DFT results

formula, space group, case, theory, remark, result
Pb2Pt5TiCs, P4/mmm, "(001)-oriented surface, alt. termination", r²SCAN+rVV10, -, surface energy 0.67 J/m2
Cu4Cs3Se4, P2/m, -, DFT-PBE, -, formation energy -0.62 eV/atom
V2TaCsO8, P21/m, -, DFT (r2SCAN), -, volume 17.1 Å³/atom
ScAcO3, Pnma, -, DFT (r2SCAN), -, hole self-trapping energy 0.26 eV; depth of the self-trapped hole's level 1.28 eV
Ca in 8 nm of Al2Ga17In17N36, -, -, VASP (PBE+U), -, level above the valence edge 0.5296 eV; barrier to electron capture 0.410 eV; log10 of the SRH lifetime -4.70 s; log10 of the internal quantum efficiency at 10 A/cm² 1.90 %
MoNaKO4, Cmcm, -, DFT (r2SCAN), -, computed band gap 5.00 eV
CeLaSiI, P3m1, -, DFT (r2SCAN), the magnetic order is undecided, largest atomic moment 1.07 μB; magnetisation 0.00 T; size of the spin polarisation at Fermi level 0.0 %; lead of parallel spins over the best other order 0.0 meV per magnetic atom
Ca5Pd2, C2/c, -, DFT (r2SCAN), -, volume 30.1 Å³/atom